r2SCAN run on Sr3Al3NbSi2O14 (space group P321, #150) finished: maximum squared thickness-shear coupling factor = 4.0 %, maximum clamped-film piezoelectric constant e31,f = 0.61 C/m², energy harvesting figure of merit in the optimum orientation = 4.0 GPa
r²SCAN+rVV10 and r²SCAN run on DyAgTe2 (space group P-42_1m, #113) finished: maximum squared thickness-shear coupling factor = 2.4 %, maximum clamped-film piezoelectric constant e31,f = 0.61 C/m², energy harvesting figure of merit in the optimum orientation = 2.5 GPa